HLE16 predicts that AlPSiS (P3m1) has an electron band mass of 0.50 m_0.
PBEsol gives the (11-20) surface plane of SrNiAl2 (R3m) (d_slab = 8.4 Å) a surface energy σ of 1.09 J/m^2.
LDA gives the (11-20) surface plane of ZnGeN2 (R3m) (d_slab = 8.0 Å) a CBM depth below vacuum of 5.32 eV.
r2SCAN gives Ru substituting for Ni (RuNi) in B2 NiAl (1/16 substitution) an a of 2.871 Å, a doped-site bond distance d_avg, averaged over the 8 nearest neighbours of 2.520 Å and a relative change in mean atomic volume of 1.034 %.
r²SCAN+D3(BJ)-ATM predicts that substitutional Li (Li_V) in body-centered cubic V (1/32 substitution) has a N(E) within ~0.4 eV of EF of 1.502 states/eV per atom.
PBEsol gives a neutral S interstitial (S_i) in In5S8 (I-4m2) (S-rich case, periodic cell with 26 atoms) an E_f of -1.01 eV.
r²SCAN+rVV10 predicts that ZrMoTe4 (Cm) has a calculated bandgap of 0.00 eV.
DD-RSH-CAM predicts that Sc3InS6 (R3) has a calculated maximum gap around the Fermi energy of 2.785 eV and a calculated highest occupied to lowest unoccupied eigenvalue gap of 2.785 eV.
AM05 gives Pd2P (Cmc2_1) (remark: doubtful: it includes the strain energy of another functional's geometry) a ΔEf of -0.49 eV atom⁻¹.
optB88-vdW predicts that a neutral C vacancy (site 2 of 3) in Si5C3 (P3m1) (32-atom cell) has a N(E) within ~0.4 eV of EF of 0.097 states/eV per atom.
HSE06 predicts that the (11-20) surface plane of BaMnWO6 (P312) (d_slab = 7.6 Å) has a max. atomic spin moment ms of 2.724 μB.
Measurements on CdTe (F-43m) find an ionisation energy of 5.8 eV. MGGAC predicts that the (001) surface plane of CdTe (Pnma) (d_slab = 15.3 Å) has an ionisation energy of 5.99 eV.